Formula	Symmetry	Functional	Calculated bandgap energy [eV]
Au1 Br6 Mn1 Na2	P1	hybrid DFT (HSE06)	0.6
BaCuCrF7	Cc	hybrid DFT (HSE06)	4.3
Ag1 Cr1 Np1 O6	P-31c	hybrid DFT (HSE06)	0.0
Ba6 Bi2 P1 Te1	P21/c	hybrid DFT (HSE06)	0.0
I1 Ir1 La1	P-3m1	r2SCAN+rVV10	0.0
Bi1 Cu1 Ge2 S6	C2/c	hybrid DFT (HSE06)	1.7
Br4 Cs1 Pb1 Rb1	I4mm	hybrid DFT (HSE06)	2.8
ScZrIrAg	F-43m	DFT (r2SCAN)	0.0
O12 Os3 Pa1 Rb2	C2	hybrid DFT (HSE06)	0.6
Cl8 K5 Mn1	Cmmm	hybrid DFT (HSE06)	2.0
C12H12N10NiO4S2	P-1	hybrid DFT (HSE06)	3.6
Co2 F9 Fr1 Ra2	R3m	hybrid DFT (HSE06)	5.2